First-principles data

rev-vdW-DF2 run on alpha-cristobalite SiO2 (101) surface carrying 4.9 × 10¹⁴ single silanols/cm², band of the Si-O stretch of OH bonded to Si (mixed with the motion of the slab's own bonds; one mode per cell) at the reacting site before the step O-HfCl3* + H2S → O-HfCl2(SH)* + HCl (earlier: HfCl4 binds at O-H and loses Cl as HCl), 1.6 nm² per periodic cell finished: mean internuclear distance r of the bonds taking part in the stretch = 1.633 Å